DFT results

tetragonal Co2CaAs2 (space group I4/mmm)
functional: r2SCAN meta-GGA
average volume per atom: 16.2 A^3/atom

cubic antiperovskite SnSr3O
functional: r2SCAN+rVV10
average volume per atom: 26.9 A^3/atom